Computed values

When orthorhombic Mo3N2 (space group Immm, #71) is calculated with r²SCAN+rVV10, the total magnetic moment per atom is 0.00 μ_B/atom.
We ran r²SCAN on BiNiSe (space group P213) (remark: the magnetic order is undecided) and found that its total magnetic moment per atom is 0.04 μ_B/atom.
When orthorhombic TaRuP (space group Pnma, #62) is calculated with r²SCAN+rVV10, the total magnetic moment per atom is 0.00 μ_B/atom.
When KTi5Te10 (space group P-1) is calculated with r²SCAN+rVV10 (remark: the magnetic order is undecided), the total magnetic moment per atom is 0.09 μ_B/atom.
We ran r²SCAN on tetragonal KLiMgTe2 (space group I-4m2, #119) and found that its total magnetic moment per atom is 0.00 μ_B/atom.
We ran r²SCAN on monoclinic Mg3Rh2Hg (space group C2/m, #12) and found that its total magnetic moment per atom is 0.00 μ_B/atom.
When monoclinic Ni2Mn3O8 (space group C2/m, #12) is calculated with PBEsol, the total magnetic moment per atom is 0.38 μ_B/atom.
We ran r²SCAN on hexagonal Sr5InAl5 (space group P-6m2, #187) and found that its total magnetic moment per atom is 0.00 μ_B/atom.